Computed values

Within DFT (PBEsol), Nb1 P2 Ta1 (No. 187) (remark: without LO-TO splitting) is found to have an ω_max(Γ) of 405 cm^-1. Within PW91, Al1 Ga1 Sb2 (No. 216) (remark: doubtful: it includes the strain energy of another functional's geometry) is found to have an energy relative to the ordered P4̄m2 structure of -0.738 meV per atom. Within DFT (PBEsol), AgCuO (Cmme) is found to have a min. optical phonon freq. at Γ (imag. as negative) of 33.67 cm^-1. Within WC, As2 La1 Li1 V1 (No. 47) ((001)-layered antiferromagnetic order) is found to have a total magnetic moment per atom of 0.00 μB/atom. Cl1 I1 Li2 (No. 156) was studied in PET-MAD-S 1.6 (machine-learned potential), where its atomic volume equals 26.2 Å3/atom. Within DFT (LDA), a sheet of BiSbS3 (on the lattice of BiSbSe3) is found to have a valence band maximum below the vacuum level of 6.36 eV. Within PET-MAD-S 1.6 (machine-learned potential), C2 Nb1 Ta1 (No. 166) (+3% biaxial strain in (0001), no Poisson relaxation) (remark: without LO-TO splitting) is found to have an ω_max(Γ) of 603 cm^-1. Within GFN1-xTB (tight binding), As1 In4 P2 Sb1 (No. 115) (biaxially strained by +0.75% in the (001) plane) is found to have an E_strain of 0.548 meV per atom and an average in-plane stress (tensile positive) of 0.404 GPa.